formula & system & method & remark & result \\
\hline
hydrogen-passivated (2×1) reconstruction of the silicon (001) surface, outside the reaction site & reaction AsH2* + H* → AsH* + H2(g) (elimination from an adsorbed fragment; the group's H leaves with the other site's H) at neighbouring atoms of two dimers in one row (Si-AsH2 and Si-H), surface supercell of 2.36 nm² & transition-state theory on RPBE//r²SCAN+rVV10 & not checked against measurements; a spin crossing wasn't calculated; its electronic state is in doubt; the saddle may be that of another motion & log10 of the rate constant in s⁻¹ at 400 °C -0.3; log10 of the rate constant in s⁻¹ at 600 °C 3.1; log10 of the rate constant in s⁻¹ at 800 °C 5.3; log10 of the rate constant in s⁻¹ at 1000 °C 6.7 \\
hydroxylated α-cristobalite SiO$_{2}$(101) (single silanols, 4.9 OH/nm²) & reaction O-H* + SiH3(NMe2) → O-SiH3* + HNMe2 (first ligand exchange), simulation cell of area 1.63 nm² & transition-state theory on r²SCAN+rVV10 & this method missed its lab check on barriers & base-10 logarithm of the forward reaction rate constant (s⁻¹) from the adsorbed complex at 300 °C 8.0; base-10 logarithm of the forward reaction rate constant (s⁻¹) from the adsorbed complex at 400 °C 8.5 \\
otherwise H-covered Si(001)-2×1 with unrebonded SB steps & reaction Cl* + H* → HCl(g) (recombinative desorption) at two neighbouring atoms of a step's edge (Ge-Cl and Ge-H), 4.73 nm² cell & transition-state theory on RPBE//r²SCAN+rVV10 & r2SCAN+rVV10 missed its lab check on barriers; a spin crossing wasn't calculated; a state with two lone dangling bonds may have a lower, spin-polarized form; the products lie above the transition state; the saddle may be that of another motion & log10 of the rate constant in s⁻¹ at 400 °C -0.5; log10 of the rate constant in s⁻¹ at 600 °C 2.9; log10 of the rate constant in s⁻¹ at 800 °C 5.0; log10 of the rate constant in s⁻¹ at 1000 °C 6.4 \\